Calculated properties

thermal ALD of molybdenum films on Mo(110) from MoBr$_{4}$, with Si$_{2}$H$_{6}$ as the second reactant, doses: 10 Pa for 2 s then 100 Pa for 10 s, with 5 s purges / a mean-field microkinetic model on rev-vdW-DF2 (worse than guessing on published processes) (remark: this model missed its lab check; no growth of Mo, with solid MoSi2 favoured; that may be false, as this functional puts deposition too far uphill) / net growth per cycle (GPC) of Mo at 100 °C 0.00 atoms/nm²